Calculated properties

Mg3HfZr2Ir3Al3 (No. 44) / DFT (PBEsol) / mean electronic relative permittivity 19.00 / long-wavelength refractive index (mean over directions) 4.359
LaLuCu2O2Te2 (No. 99) / DFT (PBEsol) (remark: doubtful) / mean electronic relative permittivity 9.735 / long-wavelength refractive index (mean over directions) 3.120
RbSr2TaO5 (No. 71) / r2SCAN+D3(BJ)-ATM / mean electronic relative permittivity 3.672 / long-wavelength refractive index (mean over directions) 1.916
KNa3C4N4 (No. 42) / r2SCAN meta-GGA / mean electronic relative permittivity 2.154 / long-wavelength refractive index (mean over directions) 1.468
BaSr3Cl4I4 (No. 107) / r2SCAN meta-GGA / mean electronic relative permittivity 3.258 / long-wavelength refractive index (mean over directions) 1.805 / birefringence (extraordinary less ordinary index) -0.049
Sr2Ca4P3At3 (No. 12) / r2SCAN meta-GGA / mean electronic relative permittivity 5.599 / long-wavelength refractive index (mean over directions) 2.366
MgCdSn2O6 (No. 6) / DFT (PBEsol) / mean electronic relative permittivity 4.011 / long-wavelength refractive index (mean over directions) 2.003
B2Al4P3As3 (No. 156) / r2SCAN+D4 (remark: doubtful) / mean electronic relative permittivity 8.857 / long-wavelength refractive index (mean over directions) 2.976
In4Al3P6Sb (No. 8) / DFT (PBEsol) (remark: doubtful) / mean electronic relative permittivity 10.55 / long-wavelength refractive index (mean over directions) 3.247
cinnabar HgTe / DFT (PBEsol) (remark: doubtful) / mean electronic relative permittivity 19.98 / mean lattice thermal conductivity at 300 K 0.387 W/(m K) / lattice thermal conductivity across the c axis at 300 K 0.350 W/(m K) / lattice thermal conductivity along the c axis at 300 K 0.462 W/(m K) / mean lattice thermal conductivity at 300 K with a single isotope of each element 0.388 W/(m K) / long-wavelength refractive index (mean over directions) 4.470; vs measured: HgTe (F-43m): thermal conductivity = 0.02 W/(cm K), thermal conductivity = 2 W/(m K) (298 K, undoped), refractive index = 3.7; HgTe (sphalerite, F-43m): thermal conductivity = 2 W/(m K) (300 K); HgTe (zincblende, F-43m): electronic permittivity = 14
ZrGeO4 (No. 141) / DFT-LDA / mean electronic relative permittivity 4.497 / long-wavelength refractive index (mean over directions) 2.121 / birefringence (extraordinary less ordinary index) 0.094
Mg2CdZn2Se5 (R3m), +0.5% biaxial strain in the (0001) plane / DFT (PBEsol) (remark: doubtful) / mean electronic relative permittivity 6.384 / long-wavelength refractive index (mean over directions) 2.527
Tl2ZrCl4I2 (No. 12) / r2SCAN meta-GGA / mean electronic relative permittivity 4.165 / long-wavelength refractive index (mean over directions) 2.041
ordered Mg0.25Zn0.75Se (No. 115), at the lattice parameters of MgZn3S4 / r2SCAN+D3(BJ) / mean electronic relative permittivity 5.768 / long-wavelength refractive index (mean over directions) 2.402 / birefringence (extraordinary less ordinary index) -0.028
Cu2Al2S3Te (No. 5), under biaxial strain of +0.75% in the (100) plane / DFT (PBEsol) (remark: doubtful) / mean electronic relative permittivity 7.929 / long-wavelength refractive index (mean over directions) 2.816
CsK3Au2Sb2 (No. 6) / r2SCAN meta-GGA (remark: doubtful) / mean electronic relative permittivity 6.687 / long-wavelength refractive index (mean over directions) 2.586